crystal; functional; remark; result
gas-phase reaction SnCl(NMe2)3 → Sn(NMe2)3 + Cl; a collision-limit estimate on r²SCAN-D4//PBE0-D3(BJ); not checked against measurements; "upper bound on log10(k∞/s⁻¹) at 200 °C -21.0; upper bound on log10(k∞/s⁻¹) at 300 °C -14.3; upper bound on log10(k∞/s⁻¹) at 400 °C -9.6"
gas-phase reaction GeHMe3 → GeHMe2 + Me; a collision-limit estimate on PBE0-D3(BJ); not checked against measurements; "upper bound on log10(k∞/s⁻¹) at 200 °C -17.1; upper bound on log10(k∞/s⁻¹) at 300 °C -10.8; upper bound on log10(k∞/s⁻¹) at 400 °C -6.4"
gas-phase reaction Ir(EtCp)(C2H4)2 → Ir(EtCp)(C2H4) + C2H4; a collision-limit estimate on r²SCAN-D4//PBE0-D3(BJ); not checked against measurements; "upper bound on log10(k∞/s⁻¹) at 200 °C -3.7; upper bound on log10(k∞/s⁻¹) at 300 °C 0.2; upper bound on log10(k∞/s⁻¹) at 400 °C 2.9"
the gas-phase reaction SiBr → Si + Br; a collision-limit estimate on CCSD(T)//PBE0-D3(BJ); not checked against measurements; "upper bound on log10(k∞/s⁻¹) at 200 °C -24.1; upper bound on log10(k∞/s⁻¹) at 300 °C -17.3; upper bound on log10(k∞/s⁻¹) at 400 °C -12.5"
gas-phase reaction GaMe2(OiPr) → GaMe2 + OiPr; a collision-limit estimate on ωB97M(2)//PBE0-D3(BJ); not checked against measurements; "upper bound on log10(k∞/s⁻¹) at 200 °C -26.4; upper bound on log10(k∞/s⁻¹) at 300 °C -18.4; upper bound on log10(k∞/s⁻¹) at 400 °C -12.8"
gas-phase reaction HfF4(OH2) → HfF4 + H2O; a collision-limit estimate on PBE0-D3(BJ); not checked against measurements; "upper bound on log10(k∞/s⁻¹) at 200 °C 8.8; upper bound on log10(k∞/s⁻¹) at 300 °C 10.0; upper bound on log10(k∞/s⁻¹) at 400 °C 10.9"
the gas-phase reaction [ZrPh4]2 → 2 ZrPh4; a collision-limit estimate on ωB97M-V//PBE0-D3(BJ); "not checked against measurements; at the collision or kT/h limit"; upper bound on log10(k∞/s⁻¹) at 300 °C 13.1
gas-phase reaction W(tBu)F5 → WF5 + tBu; a collision-limit estimate on ωB97M-V//PBE0-D3(BJ); not checked against measurements; "upper bound on log10(k∞/s⁻¹) at 200 °C 3.3; upper bound on log10(k∞/s⁻¹) at 300 °C 6.3; upper bound on log10(k∞/s⁻¹) at 400 °C 8.5"
gas-phase reaction GeCpCl3 → GeCl3 + Cp; a collision-limit estimate on ωB97M-V//PBE0-D3(BJ); not checked against measurements; "upper bound on log10(k∞/s⁻¹) at 200 °C -7.5; upper bound on log10(k∞/s⁻¹) at 300 °C -2.7; upper bound on log10(k∞/s⁻¹) at 400 °C 0.6"
gas-phase reaction Mo(OMe)6 → Mo(OMe)5 + OMe; a collision-limit estimate on ωB97M(2)//PBE0-D3(BJ); not checked against measurements; "upper bound on log10(k∞/s⁻¹) at 200 °C -5.9; upper bound on log10(k∞/s⁻¹) at 300 °C -1.3; upper bound on log10(k∞/s⁻¹) at 400 °C 1.8"
the gas-phase reaction Zr(GeH3)(NMe2)3 → Zr(NMe2)3 + GeH3; a collision-limit estimate on ωB97M(2)//PBE0-D3(BJ); not checked against measurements; "upper bound on log10(k∞/s⁻¹) at 200 °C -13.2; upper bound on log10(k∞/s⁻¹) at 300 °C -7.7; upper bound on log10(k∞/s⁻¹) at 400 °C -3.8"
gas-phase reaction Ta(tBu)F4 → TaF4 + tBu; a collision-limit estimate on CCSD(T)//PBE0-D3(BJ); not checked against measurements; "upper bound on log10(k∞/s⁻¹) at 200 °C -8.8; upper bound on log10(k∞/s⁻¹) at 300 °C -3.9; upper bound on log10(k∞/s⁻¹) at 400 °C -0.4"